Task: estimate the G₀W₀@r2SCAN result for Ruddlesden-Popper barium orthoplumbate (space group I4/mmm) (start: r²SCAN).
Answer: G0W0-corrected r2SCAN minimum direct band gap 3.09 eV and difference between the direct and fundamental band gaps (G0W0 from r2SCAN) 0.55 eV